CdSiN2 (space group I-42d), Sb_{Si}, 1 of 8 replaced by mBEEF (remark: doubtful: it includes the strain energy of another functional's geometry) → substitution energy 5.73 eV
La8P3NS3 (space group R-3m), Te substituting for P, 1 in 6 by HSE06 (remark: doubtful: it includes the strain energy of another functional's geometry) → substitution energy 0.45 eV